Calculated properties

| Compound | Symmetry | Case | Method | Remark | Result | experimental value |
|---|---|---|---|---|---|---|
| fluorite-type Ga2Au | - | - | DFT (PBEsol) | - | density of states within about 0.2 eV of the Fermi energy 0.307 states/eV per atom; mean Fermi velocity ⟨vF⟩ 11.19 10⁵ m/s; Hill shear modulus 19.02 GPa; modulus of elasticity (Hill average) 53.20 GPa; elastic constant C11 102.7 GPa; elastic constant C12 79.48 GPa | - |
| γ-TiAl | P4/mmm | at 6 GPa | DFT (PBE) | - | density of states within about 0.2 eV of the Fermi energy 0.881 states/eV per atom; mean Fermi velocity ⟨vF⟩ 3.776 10⁵ m/s | - |
| diamond cubic elemental tin | - | +2% uniaxial deformation along [111], cell otherwise fixed | revPBE+SOC | - | density of states within about 0.2 eV of the Fermi energy 0.071 states/eV per atom | - |
| lutecium | P63/mmc, no. 194 | - | WC | - | density of states within about 0.2 eV of the Fermi energy 1.585 states/eV per atom; mean Fermi velocity ⟨vF⟩ 3.347 10⁵ m/s | - |
| Ga2PtLi | Fm-3m, no. 225 | - | DFT-LDA | - | density of states within about 0.2 eV of the Fermi energy 0.222 states/eV per atom; mean Fermi velocity ⟨vF⟩ 10.80 10⁵ m/s | - |
| Ti2AlC MAX phase | P63/mmc | - | DFT (PBE) | - | density of states within about 0.2 eV of the Fermi energy 0.346 states/eV per atom | - |
| Nb2BAs | P63/mmc | on the lattice of Nb2CAs | DFT (PBE) | - | density of states within about 0.2 eV of the Fermi energy 0.289 states/eV per atom | - |
| W2Nb | P-3m1, no. 164 | - | DFT (PBEsol) | - | density of states within about 0.2 eV of the Fermi energy 0.442 states/eV per atom; mean Fermi velocity ⟨vF⟩ 8.054 10⁵ m/s; Drude ħω_p (rms average over x, y and z) 7.807 eV; ħω_p,ab 7.835 eV; c-axis unscreened plasma energy 7.752 eV; ⟨ρλ⟩ (orientational average) 7.838 10⁻¹⁶ Ω m² | - |
| rocksalt columbium carbide | - | - | DFT-LDA | - | density of states within about 0.2 eV of the Fermi energy 0.355 states/eV per atom; mean Fermi velocity ⟨vF⟩ 8.268 10⁵ m/s; Hill shear modulus 229.2 GPa; modulus of elasticity (Hill average) 559.8 GPa; elastic constant C11 751.7 GPa; elastic constant C12 125.9 GPa | shear modulus = 167 GPa (average shear modulus), Young's modulus = 580 GPa, C11 = 620 GPa (rock salt, single crystal), C12 = 200 GPa (rock salt, single crystal) |
| LaAu2B2 | I4/mmm | on the lattice of LaCo2B2 | optB88-vdW | - | density of states within about 0.2 eV of the Fermi energy 0.453 states/eV per atom | - |
| AlB2-type TaB2 | P6/mmm | -3.6% uniaxial strain along [11-20], other dimensions held | DFT (PBEsol) | - | density of states within about 0.2 eV of the Fermi energy 0.319 states/eV per atom; mean Fermi velocity ⟨vF⟩ 9.030 10⁵ m/s; Drude ħω_p (rms average over x, y and z) 9.451 eV; ⟨ρλ⟩ (orientational average) 5.632 10⁻¹⁶ Ω m²; elastic strain energy 24.75 meV/atom; stress along the uniaxial loading direction (positive for tension) -25.52 GPa | - |
| L12 Pd3Ti | Pm-3m, no. 221 | +1.6% uniaxial deformation along [001], cell otherwise fixed | vdW-DF-cx | doubtful | density of states within about 0.2 eV of the Fermi energy 0.359 states/eV per atom | - |